Simulation summary

When CHCHC adsorbed on the Si-terminated Mo3Si(110) surface is calculated with optB88-vdW//rev-vdW-DF2 (remark: the same calculation in rev-vdW-DF2 missed its lab check), the ΔEf [CH4(g)/H2(g) reference] is 3.19 eV. We ran r2SCAN+rVV10 on the etch step (*Si)2(*SiBr)SiBr + Br2(g) → (*Si)(*SiBr)SiBr2 + *SiBr (Br2 breaking the Si-Si back bond) on silicon (100)-(2×1) with a single bromine on each dimer atom (A = 1.18 nm² per surface cell) and found that its length of the new Si-Br bond in the product (shorter of two) is 2.27 Å and its length of the new Si-Br bond in the product (longer of two) is 2.29 Å. When gaseous Ta(SiH3)F4 (name: tetrafluoro(silyl)tantalum) is calculated with r2SCAN-D4//ωB97X-D3(BJ) (remark: not checked against measurements), the first vertical ionization energy is 10.37 eV, the IP_ad (cation rearranges during geometry optimization) is 8.52 eV, the adiabatic electron affinity (EA_a) is 1.35 eV and the vertical detachment energy (VDE) of the anion is 2.01 eV. When O diffusion along the Σ5(310)[001] symmetric tilt GB in bcc Mo is calculated with RPBE (remark: the same calculation in r2SCAN missed its lab check), the energy change on segregation from the lowest-energy site in bulk Mo (negative if energetically favourable) is -2.06 eV. We ran r2SCAN+rVV10//rev-vdW-DF2 on the reaction Ir(chd)* → Ir(cyclo[CH2CHCHCHCHCH])* + H* on Ir(211) (chd: 1,3-cyclohexadiene) (remark: this method puts whole depositions too far uphill) and found that its reaction energy with each species adsorbed separately is -0.70 eV. We ran r2SCAN on HSE06 geometries on a complex of a P-on-Si substitution and a Si vacancy (P_Si–V_Si) in 4H-CSi (P6_3mc, hexagonal) (4H polytype, charge -1, spin 1, on the hexagonal site of Si and the quasi-cubic site of Si, about Cs symmetry, nucleus: C with 3 Si at 1.82 to 1.83 Å, with the most spin, mean of 2 alike) and found that its spin density integrated over the atom's Voronoi cell is 0.573 electrons. When Ge-Ge scission by HF2⁻(aq) (Ge model cluster: Ge(GeH3)2(OH)-GeH3) (adduct-free direct pathway, 1 M etchant, 3 added explicit waters) is calculated with ωB97M-V/C-PCM//B3LYP-D4 (remark: this method missed its lab check), the Gibbs energy change ΔG for forming the prereaction complex from the separated reactants at 25 °C is 25.1 kJ mol⁻¹, the Gibbs free energy of the first transition state (Ge-F bond formation and Ge-Ge bond cleavage) relative to the separated reactants at 25 °C is 116.9 kJ mol⁻¹, the relative Gibbs energy ΔG of the intermediate (bond cleaved, incoming group bound to the central atom, 25 °C, separated reactants as zero) is 114.1 kJ mol⁻¹, the ΔG(separated reactants → TS2) at 25 °C with 3 H transfers in TS2 is 134.0 kJ mol⁻¹ and the Gibbs free energy of the product complex relative to the separated reactants at 25 °C is 30.7 kJ mol⁻¹. We ran detailed balance with unit sticking on r2SCAN+rVV10//rev-vdW-DF2 on CH3C(CH2)CH3 on Cu(111) (remark: the same calculation in rev-vdW-DF2 missed its lab check on binding energies) and found that its base-10 logarithm of the desorption rate constant in s⁻¹ at 200 °C is 8.7, its base-10 logarithm of the desorption rate constant in s⁻¹ at 300 °C is 9.9 and its base-10 logarithm of the desorption rate constant in s⁻¹ at 400 °C is 10.7. We ran rev-vdW-DF2 on the reaction Ru(chd)* → Ru(cyclo[CH2CHCHCHCHCH])* + H* on Ru(10-15) (chd: 1,3-cyclohexadiene) and found that its C-H bond length in the transition state (breaking bond) is 1.40 Å, its rigid-slab imaginary frequency at the first-order saddle point, given as a positive number is 550 cm^-1, its net Bader charge on the adsorbate in the activated complex is -0.21 e and its ΔZPE‡ (forward) is -0.08 eV. We ran PBE0-D3(BJ)//ωB97X-D3(BJ) on the gas-phase dissociative ionization e⁻ + GeMe(OMe) → Ge(OMe) + CH3⁺ + 2 e⁻ (remark: not checked against measurements) and found that its thermochemical reaction threshold ΔE(0 K) is 12.72 eV. We ran scalar-relativistic r2SCAN on a pair of neutral K and I atoms in vacuum (ΔE = E_pair − ΣE_atom, lowest electronic state identified) (remark: not checked against measurements) and found that its pair interaction energy at an interatomic distance of 0.6 Å is 1024.9 eV, its pair interaction energy at an interatomic distance of 0.7 Å is 616.3 eV, its pair interaction energy at an interatomic distance of 0.8 Å is 396.5 eV, its pair interaction energy at an interatomic distance of 0.9 Å is 266.5 eV, its pair interaction energy at an interatomic distance of 1 Å is 184.3 eV and its pair interaction energy at an interatomic distance of 1.1 Å is 128.7 eV. When a vacancy of Mg next to a vacancy of O in MgO (Fm-3m) (charge -2, atom: Mg with 5 O at 2.13 Å, 2.1 Å from the defect) is calculated with r2SCAN ΔSCF (remark: such values missed their lab check, which had only other elements; the frozen core may make Mg's shifts 10 to 20% too large), the Mg 2p core-level binding energy shift from the defect-free crystal is -1.29 eV, the initial-state term of ΔEB(Mg 2p) (defective minus perfect crystal) is -0.84 eV and the core-hole screening component of the magnesium 2p XPS chemical shift vs. the defect-free crystal is -0.45 eV. When the aqueous cleavage of the Si-F bond of Si(OSiH3)3-F (a cluster model of fluorinated SiO2) by water (helped by NH4⁺) (3 additional explicit water molecules, 1 M etchant, associative mechanism) is calculated with LC-ωPBE-D3(BJ)/SMD//B3LYP-D4 (remark: this method missed its lab check; the change with temperature is unreliable), the log10 of the per-bond transition state theory rate in s⁻¹ at 80 °C in 1 M etchant is -0.8. We ran rev-vdW-DF2 on an ordered monolayer of the thiol C11H24S (R-SH → RS* + H*, R = undecyl, H* on a surface anion) on HfO2(-111) (monoclinic, clean surface) (coverage 2.29 molecules nm⁻², 1 per surface cell) (remark: not checked against measurements) and found that its grafting energy per molecule from the vapour onto the ungrafted surface (favourable when negative) is -2.39 eV and its area-normalized reaction energy with respect to the uncoated substrate and the vapor (negative values favorable) is -5.5 eV/nm². We ran PBE0-D3(BJ)//ωB97X-D3(BJ) on the gas-phase EI fragmentation SeOF3 + e⁻ → [SeF3]⁺ + O + 2e⁻ (remark: not checked against measurements) and found that its thermochemical reaction threshold ΔE(0 K) is 11.52 eV. When a shorted capacitor of tetragonal (P4mm) BaTiO3 (001) between Ag(001) electrodes (17 cation planes thick, ending in BaO, fcc Ag strained to fit the film, abrupt single-domain model, planes counted from the interface that the polarization points away from) is calculated with r2SCAN+rVV10 (remark: not checked against measurements), the out-of-plane polar cation–anion displacement δz in cation plane 13 is 0.07 Å, the out-of-plane polar cation–anion displacement δz in cation plane 14 is 0.09 Å, the out-of-plane polar cation–anion displacement δz in cation plane 15 is 0.07 Å, the out-of-plane polar cation–anion displacement δz in cation plane 16 is 0.09 Å and the out-of-plane polar cation–anion displacement δz in cation plane 17 is 0.08 Å. We ran scalar-relativistic Hartree-Fock on a pair of neutral V and Ga atoms in vacuum (lowest electronic state found, head-on collision, vs. center-of-mass energy) (remark: not checked against measurements) and found that its distance of closest approach at 1000 eV is 0.528 Å and its distance of closest approach at 3000 eV is 0.3699 Å. When the aqueous conversion of [WO2F3(H2O)]⁻ (distorted octahedral, singlet) to [WO2F3]⁻ (trigonal bipyramidal, singlet) (balanced by liquid water) is calculated with LC-ωPBE-D3(BJ)/SMD//B3LYP-D4 with no outer waters (remark: not checked against measurements), the standard-state Gibbs free energy change (25 °C) is 1.0 kJ mol⁻¹. When the reaction Hf(NEtMe)4 → Hf(NEtMe)3* + NEtMe* (Hf(NEtMe)4 = tetrakis(ethylmethylamido)hafnium) at a full inhibitor layer of acetic acid (bound by AcOH → C2H3O2* + ½ H2; 7.4 per nm²) on bare W(110) (1.48 nm² cell) is calculated with r2SCAN+rVV10 (remark: not checked against measurements; a surface atom is drawn up, over an unknown barrier; from a constrained structure, not a true saddle; the inhibitors move aside, over an unknown barrier), the ΔE‡ relative to the separated reactants is 6.66 eV, the Ea from the adsorbed state is 7.35 eV and the inhibitor-induced shift in transition-state energy (inhibited minus uninhibited surface, each at its best site) is 9.93 eV. We ran PBE0-D3(BJ)/SMD//B3LYP-D4 with 12 explicit outer waters on the aqueous-phase deprotonation [Ru(C2HO4)(H2O)5]²⁺ → [Ru(C2O4)(H2O)4]⁺ + H⁺ + H2O (ligand, in any protonation state: oxalate) (remark: the same calculation in ωB97M-V/SMD missed its lab check; the method's mean absolute error on like measurements is 2.2 log units; a structure keeps a stray imaginary mode) and found that its negative base-10 logarithm of the acid dissociation constant at 25 °C is -4.5. We ran rev-vdW-DF2 on r2SCAN+rVV10 geometries on one N2 molecule in amorphous silicon oxycarbide with 9% C and no H (modelled as Si42C10O64) (at one cell's bottleneck, in a ring of 9 Si and 9 O atoms, centred 2.44 Å from the nearest atom of the undisturbed glass, closest contact N to O 2.56 Å) (remark: not checked against measurements; the glass is a bond-switching model; for the intact gas, which may also react with the glass) and found that its overall permeation barrier along the optimal minimum-energy path (MEP) through the glass, referenced to the isolated gas species is 0.46 eV and its activation energy for diffusion, from the most stable site to the top of the easiest path through the glass is 0.75 eV. We ran RPBE//rev-vdW-DF2 on BOC(CH3)(CHC(CH3)(O))* → acac* + B* on the Co(0001) surface (acac: acetylacetonate) (remark: only an estimate, as no saddle converged) and found that its forward activation barrier from the adsorbed reactant is 2.00 eV. When an inhibitor layer of butanethiol (bound by BuSH + OH* → C4H9S* + H2O) on disordered RuO2 layer on Ru(0001), with 3.8 OH per nm² (a model of ruthenium's native oxide) (1.57 nm² cell, 0.6 molecules per nm²) is calculated with r2SCAN+rVV10 (remark: one patch of a glass that a learned potential made; sensitive to the site), the average S-Ru bond length to the surface is 2.40 Å, the average Bader charge on each molecule's largest adsorbed fragment is -0.04 e and the shift in the slab cell's dipole moment on inhibitor coverage, relative to the uninhibited surface (positive end towards vacuum counted as positive) is 0.31 e Å. We ran ωB97M-V//r2SCAN+rVV10 on the reaction CH3* + H* → CH4(g) (recombinative desorption) at the two atoms of one dimer (Ga-CH3 and P-H) on otherwise clean GaP(001) with the (2×4) mixed-dimer reconstruction (lateral cell area of 2.36 nm²) (remark: r2SCAN+rVV10 missed its lab check on barriers; a higher saddle may lie on the way; the surface rearranged as it relaxed) and found that its E_act is 1.88 eV and its energy barrier of the reverse surface reaction, from adsorbed products is 1.82 eV. We ran r2SCAN+rVV10 on a 180° ferroelectric domain wall lying in the (11-20) plane of wurtzite ZnO (inversion domain wall, armchair type) and found that its average zinc bond length within a domain is 1.967 Å, its mean bond length dav of Zn in the domain-wall layer is 1.965 Å and its mean bond length of Zn at the moving wall's transition state is 1.981 Å. When the gas-phase dissociative ionization e⁻ + IrCp(SMe2) → IrCp + Me2S⁺ + 2 e⁻ is calculated with ωB97M-V//ωB97X-D3(BJ) (remark: not checked against measurements; a ground state's spin is unsure), the thermochemical reaction threshold ΔE(0 K) is 10.57 eV. We ran HSE06 hybrid DFT on Al on Si's site next to interstitial H in beta-Si3N4 (P63/m) (charge -1, spin 1/2, about Cs symmetry, nucleus: Al with 4 N at 1.83 to 1.84 Å, part of the defect, 2.59 Å from the atom with the most spin) (remark: this charge is never the stable one; the isotropic part lacks core polarization) and found that its a_iso(²⁷Al) is -1.15 MHz and its b(²⁷Al) = (A∥ − A_iso)/2 is 0.55 MHz. When antisite mixing between the sublattices of AlRe2 (I4/mmm, tetragonal) (long-range order parameter S = 0.74, with 1 fully ordered and 0 fully disordered) is calculated with GGA-PBEsol (remark: a cell changed shape, which a film might not allow), the density ρ is 15.5 g/cc and the ΔV/V0 vs. the defect-free crystal with equal site count (uncertainty ≥ 0.5 percentage points) is 0.9 %. When Hf(OEt)4 adsorbed on Si0.5Ge0.5(100)-(2×1), with one H on each dimer atom (0.41 intact molecules per nm²) is calculated with r2SCAN+rVV10 (remark: one random arrangement of the alloy; at best metastable, as a reacted form is lower in r2SCAN+rVV10), the shortest non-bonded adsorbate Hf to surface H distance is 2.97 Å, the largest Hf-O bond length change upon adsorption is 0.034 Å and the largest C-O bond length change upon adsorption is 0.013 Å. We ran a collision-limit estimate on CCSD(T)//PBE0-D3(BJ) with Lindemann falloff on the gas-phase reaction CH3CHNCH3 → CH3CHN + CH3 (remark: not checked against measurements) and found that its log10(k_max / s⁻¹) at 300 °C in 100 Pa N2, with k_max an upper bound on the rate constant is -9.2. We ran HSE06 on r2SCAN geometries on a Zn atom (bonded to 4 O at 1.89 to 2.08 Å) in amorphous indium gallium zinc oxide with an atomic ratio of In:Ga:Zn = 4:1:1 (quenched structure 3, no defects) (remark: such values missed their lab check; a learned potential made the glass) and found that its ⁶⁷Zn quadrupolar coupling constant C_Q is 34.4 MHz. When an m-Hf0.5Zr0.5O2 (-101) slab in vacuum (P21/c, 8 cation layers) (Hf and Zr on alternating planes, each surface covered with 2 H2O per 35 Å² cell) is calculated with PBEsol on r2SCAN+rVV10 geometries (remark: the same calculation in r2SCAN+rVV10 missed its lab check), the surface energy σ (mean of both faces, relative to the crystal and free H2O at 0 K) is 0.07 J/m^2 and the total-energy change on adsorption per H2O added to the pristine slab (negative if stabilizing) is -1.459 eV.